Calculated properties

PET-MAD-S 1.6 (machine-learned potential) run on NbVSi2 in Pmmm (remark: without LO-TO splitting) finished: highest optical phonon frequency at Γ = 438 1/cm
PBEsol run on Nb3CrN4 in Imm2, (010) biaxial strain, ε = -0.5% finished: first-shell Nb bond distance (max.) = 2.240 Å, out-of-plane strain ε⊥ for the (010) orientation = 0.210 %